Simulation summary

- single Ir atom on pristine α-Al2O3(0001): HSE06+D3(BJ)//r²SCAN+rVV10 (remark: the same calculation in r2SCAN+rVV10 missed its lab check on metal adatoms) Ead, free-atom reference (negative for exothermic adsorption) -2.039 eV
- the gas-phase dissociation Ta(NtBu)(OH)3⁻ → Ta(NtBu)(OH)2 + OH⁻: ωB97M-V//ωB97X-D3(BJ) (remark: not checked against measurements; the ion is at best metastable) dissociation energy (T = 0 K) 3.39 eV
- clean ruthenium (0001) surface, ordered monolayer of the thiol C12H23F3S (R-SH → RS* + ½ H2, R = 12,12,12-trifluorododecyl), 3.97 molecules/nm², 1 per cell: BEEF-vdW on rev-vdW-DF2 geometries (remark: this kind of calculation missed its lab check; such changes were mostly too negative) ΔΦ -0.70 eV
- amorphous In-Ga-O with In:Ga = 1:2, Ga atom (bonded to 4 O; 3.67 Å from the defect) at an O vacancy holding one H (charge -1; as H on metal; the missing O was bonded to 4 In; nearest metals In at 2.0 Å, In at 2.1 Å, In at 2.2 Å, In at 2.8 Å and Ga at 3.3 Å): HSE06 on r²SCAN geometries (remark: such values missed their lab check; a learned potential made the glass; metals trap two of the electrons, and in HSE06 such forms are almost never as stable as charge +1) ⁷¹Ga quadrupolar coupling constant C_Q 21.9 MHz
- polar orthorhombic (Pca21) HfO2 with Sr on 6.25% of the cation sites and compensating vacancies on 3.12% of the O sites, film orientation (111), biaxial strain +2%, alloy model: one Hf30Sr2O62 SQS, domain state: single, tensor axes: 1 = long axis, 3 = P direction from the fluorite reference: DFT-r2SCAN (remark: not checked against measurements; the polar phase is strongly distorted) substrate-clamped piezoelectric constant d33,f in the out-of-plane direction 2.43 pm/V
- α-cristobalite SiO2(101) with 4.9 single silanols per nm², reaction O-WF5* + AlHMe2 → O-WHF4* + AlMe2F (ligand swap with a co-reactant; following O-H* + WF6 → O-WF5* + HF; the grafted W is bonded to one O of the surface), 1.63 nm² cell: HSE06-D3(BJ)//r²SCAN+rVV10 (remark: not checked against measurements) transition-state energy relative to the adsorbed state 0.67 eV, ETS − E(separated reactants) -0.76 eV, barrier for the back reaction of the adsorbed products 1.17 eV, max(Ej − Ei) over all states i and later states j of the reaction path, including the desorbed state 1.52 eV
- a free-standing (001) film of 8 cation layers cut from monoclinic (P21/c) Hf0.5Zr0.5O2, Hf and Zr in alternate planes, bare: one-shot HSE06 on r²SCAN+rVV10 orbitals and geometries (remark: not checked against measurements; the k-mesh can miss a band edge) ionization potential (IP) at the face with the higher vacuum level 8.07 eV, ionization energy of the surface with the lower vacuum level 7.90 eV, electron affinity referenced to the higher of the slab's two vacuum levels 3.06 eV, electron affinity (EA) on the lower-vacuum-level side 2.89 eV, calculated Eg (counting any surface states) 5.0 eV
- anatase TiO2 in I4_1/amd, Cu-on-Ti substitution (Cu_Ti), charge +2, spin 5/2, about Cs symmetry, nucleus: Ti with 6 O at 1.83 to 2.32 Å, 3.33 Å from the atom with the most spin: DFT-HSE06 (remark: not checked against measurements; a lower, rearranged state exists) e²qQ/h of ⁴⁷Ti 41.1 MHz, quadrupolar asymmetry parameter ηQ 0.57
- (0001)-oriented wurtzite Al0.67Sc0.33N between short-circuited zirconium-terminated ZrN(111) electrodes, 8-cation-layer film, minority cations ordered in zigzag chains, NaCl-type ZrN electrodes strained to the film's lattice, monodomain, sharp interfaces: r²SCAN+rVV10 (remark: not checked against measurements) out-of-plane internal field E_int in the film (positive if parallel to the polarization) -2.5 MV/cm
- isolated system of one neutral titanium atom and one neutral chromium atom, energy: CM frame, scattering: classical, potential: repulsive part, state: lowest found: scalar-relativistic CCSD(T) (remark: not checked against measurements; less sure, as one determinant describes the pair poorly) momentum-transfer cross section at 100 eV 2.85 Å², momentum-transfer cross section at 300 eV 1.78 Å², momentum-transfer cross section at 1000 eV 0.980 Å², momentum-transfer cross section at 3000 eV 0.478 Å²
- otherwise uncovered silicon (001) surface with 2×1 periodicity, reaction CH3* + H* → CH4(g) (recombinative desorption) at the two atoms of one dimer (Si-CH3 and Ge-H), 2.36 nm² surface cell: HSE06-D3(BJ)//r²SCAN+rVV10 (remark: not checked against measurements; other bonds change too; the surface rearranged as it relaxed) E_rxn to fully separated products 1.43 eV, ΔE_rxn (adsorbed products, before desorption) 1.19 eV, desorption energy of the gas-phase product 0.24 eV
- loss of one I atom from adsorbed AlClI2 to the surface, forming AlClI* and I*, on Al-terminated CuAl2(001) (θ phase): rev-vdW-DF2 Al-I separation at the saddle point for the dissociating bond 3.50 angstrom, imaginary frequency of the transition state (magnitude, rigid slab) 47 cm-1, net Bader charge of the adsorbate at the transition state -1.29 e, zero-point energy contribution to the forward activation barrier -0.01 eV
- O vacancy with added 2 H near the interface of amorphous Al2O3 on β-Ga2O3(-201), 1.1 Å into the β-Ga2O3 from interface 1: TASK (remark: one site in one model; a metastable level in HSE06; the passivant doesn't stay bonded at the defect; includes a wider rearrangement of the stack; the same calculation in HSE06 missed its lab check) ε(+4/+3) − E_VBM(β-Ga2O3) 1.92 eV, ε(+3/+2) − E_VBM(β-Ga2O3) 0.73 eV
- O vacancy near the interface of m-HfO2(001) on a-SiO2, at a depth of 3.5 Å in amorphous SiO2 from interface 2, 2-fold coordinated by Si: TASK (remark: one site in one model; includes a wider rearrangement of the stack; the same calculation in HSE06 missed its lab check) trap energy above the monoclinic HfO2 valence band, +2/0 transition 1.43 eV
- (111) face of TiN with a full O adlayer, one-third H-capped, occupying the positions of the missing next N layer, C atom (in C6H18HfN3; bonded to 3 H and N; one of 6 alike) of the adsorbed product of the step O-H* + Hf(NMe2)4 → O-Hf(NMe2)3* + HNMe2, coverage 1.08 × 10¹⁴ cm⁻²: r²SCAN ΔSCF on r²SCAN+rVV10 geometries (remark: not checked against measurements; an idealized termination; the product may have lower forms) initial-state shift ΔE_init(C 1s) relative to C bonded to 3 H and N in a free Hf(NMe2)4 molecule, corrected by adding the work function of the slab without adsorbate 0.07 eV
- CF3CO* dissociation into CF3* and CO* on I-precovered Rh(111) (4.0 I/nm²), surface cell area 1.01 nm²: RPBE//rev-vdW-DF2 intrinsic activation energy of the surface step, from the adsorbed reactant 1.58 eV, reverse barrier height, Eb,rev, from products at infinite separation on the surface 2.37 eV, ΔETS relative to the clean surface (gas-phase reference for both) 0.49 eV